Simulation summary

Calculations on N on O's site in 2H-CuInO2 [P63/mmc] with r2SCAN with HSE06 band edges (remark: further charges may be stable) yield a transition level above valence band (0/-1) of 0.65 eV and a transition level below conduction band (0/-1) of 1.04 eV. With DFT-r2SCAN, we obtain for the (0001) surface of Ba3Lu4O9 [R32, #155] (Lu termination above 3 O, from the bulk band edges) an ionization potential of 2.07 eV. With DFT-r2SCAN, we obtain for a neutral vacancy on the C sublattice (V(C)) in witherite (barium carbonate) (carbon-rich environment) a change of net moment of 0.0 μB. Calculations on a vacancy on the Al sublattice adjacent to substitutional Mg on the Al site (V(Al)–Mg(Al)) in corundum (aluminum oxide) with PBE0 (remark: Mg_Al–v_Al(+1) can rearrange into a lower defect; the host may rearrange around Mg_Al–v_Al(+1); Mg_Al–v_Al can rearrange into a lower defect; v_Al(+2) can rearrange into a lower defect; the host may rearrange around v_Al(+2); v_Al can rearrange into a lower defect) yield a binding energy (positive if they attract) (Mg_Al(-1) + v_Al(+2) → Mg_Al–v_Al(+1)) of 1.02 eV. With r2SCAN on a learned potential's paths, we obtain for La migration by the interstitial mechanism in LaY3O6 [Ia-3] (charge: 3, path: the easiest) a migration barrier of 1.04 eV. Calculations on the (0001) surface of TaNS [R-3m, #166] (S termination above Ta) with r2SCAN+rVV10 yield an outer atoms move out from slab middle (S) of 0.01 Å. Calculations on a Zn-on-Cd antisite defect (Zn(Cd)) in ordered Cd0.25Zn0.75Se [P-4m2, #115] (growth conditions giving the lowest defect formation energy) with r2SCAN+rVV10 with HSE06 band edges yield a formation energy with Fermi level in mid gap of -0.02 eV. Calculations on a vacancy on the In sublattice (V(In)) in ordered In0.25Al0.75P [P-43m, #215] with r2SCAN with HSE06 band edges (remark: further charges may be stable) yield a zero phonon line (electron capture at charge +3) of 1.44 eV, a relaxation energy (electron capture at charge +3) of 0.24 eV, a mean phonon energy (electron capture at charge +3) of 19 meV, a lower bound on the Huang Rhys factor (electron capture at charge +3) of 12.4, a classical barrier to nonradiative capture (electron capture at charge +3) of 1.54 eV and an emission peak if radiative (electron capture at charge +3) of 1.21 eV. With DFT-r2SCAN, we obtain for the (100) surface of LiSr4B3N6 [Im-3m] (ending in half a plane of Sr over N) (remark: The ionisation energy lies outside the usual range, so it may be wrong) a surface energy of 1.18 J/m². Calculations on substitutional Al on the Zn site (Al(Zn)) in Zn2Sn2As3N [C2, #5] with r2SCAN with HSE06 band edges (remark: further charges may be stable) yield a transition level above valence band (+1/0) of 0.28 eV and a transition level below conduction band (+1/0) of 0.00 eV. With DFT-r2SCAN, we obtain for the (10-10) surface of vanadium aluminum carbide MAX phase (Al (out of V2Al) termination above 2 V (out of V2Al) and 2 C) an outer atoms move out from slab middle (Al) of -0.14 Å. With PBE0, we obtain for Fe on Ga's site next to Si on Ga's site in beta-Ga2O3 [C2/m] a binding energy (positive if they attract) (Fe_Ga(+1) + Si_Ga(+1) → Fe_Ga–Si_Ga(+2)) of -0.22 eV, a binding energy (positive if they attract) (Fe_Ga(0) + Si_Ga(+1) → Fe_Ga–Si_Ga(+1)) of 0.03 eV and a binding energy (positive if they attract) (Fe_Ga(-1) + Si_Ga(+1) → Fe_Ga–Si_Ga(0)) of 0.47 eV.